Q: What does r2SCAN+rVV10 give for the (010) surface of β (C2/m) Ga2O3 (with water at a chemical potential of -1.5 eV from a free molecule's energy at 0 K, lowest termination found) (remark: not checked against measurements)?
A: The surface water coverage is 5.8 H2O per nm².